Computed values

At the r2SCAN+rVV10 level, Ia-3 Lu2O3(110) on Ia-3 Y2O3(110) shows an interface separation energy of 3.19 J m-2, a d_min (film–substrate) of 2.17 angstrom and an interface dipole potential step ΔV of 0.545 eV.

At the r2SCAN+rVV10 with HSE06 band edges level, I-42d CuPN2(100) on C2/m Ga4GeO8(20-1) shows a valence-band offset (CuPN2 minus Ga4GeO8) of 3.36 eV and a conduction-band offset (CuPN2 minus Ga4GeO8) of 2.40 eV.

At the r2SCAN+rVV10 with HSE06 band edges level, a tetragonal MgF2(100)/trigonal TiS2(0001) stack shows a valence-band offset (MgF2 minus TiS2) of -5.20 eV and a conduction-band offset (MgF2 minus TiS2) of 3.82 eV.

According to r2SCAN with HSE06 band edges, the InGaP2(110)/NiSi interface (remark: this method failed a lab check: a barrier's change between two contacts on one III–V crystal; this method failed a lab check: a barrier's change between two nitrides or other such compounds on Si or Ge) has a Schottky barrier Φ_n of 0.748 eV and a Schottky barrier Φ_p of 0.985 eV.

At the r2SCAN+rVV10 level, cubic InP(110)/tetragonal CdGeAs2(110) shows an interface separation energy of 1.50 J m-2, a d_min (film–substrate) of 2.36 angstrom and an interface dipole potential step ΔV of 0.000422 eV.

According to DFT (r2SCAN), Mg6Zn2TeSe2S5 in P-4m2 has a ΔE_f of -1.4 eV per atom.

According to r2SCAN with hybrid band edges, amorphous Ti0.6P0.4O2.2 on GaN (remark: a learned potential made the glass) has a hole tunneling barrier of 1.37 eV.

At the HSE06 + spin-orbit coupling level, the MgZnO (Mg fraction 0.125)/MgZnO (Mg fraction 0.25) heterojunction on a (0001) Mg0.1875Zn0.8125O substrate (remark: this method failed a lab check: barrier for holes) shows a valence-band offset (Mg0.125Zn0.875O minus Mg0.25Zn0.75O) of 0.109 eV.